DFT results

compound & symmetry & functional & formation energy [eV per atom] \\
\hline
magnesium hafnium nitride (MgHfN2) & I4_1/amd & WC & -1.8 \\